Compound  Space group  Case  Method  E_f [eV per atom]
NaPt₂BeB  Fdd2  -  DFT-PBE  -0.4
ZrNiBeZn  F-43m  -  r2SCAN+rVV10  -0.3
Tl₃MnFeS₄  P1  -  DFT-r2SCAN  -0.6
CoTcCl₅  C2/m  -  r2SCAN+U+rVV10  -0.9
Tl₃ZnBr₅  Pnma  no spin  r2SCAN+rVV10  -1.0
MnFeBO4  Pnma  -  DFT-HSE06  -2.1
IrZn  R-3m  -  DFT-r2SCAN  -0.1
CsCoCrSe3  Cmcm  -  r2SCAN+rVV10  -0.8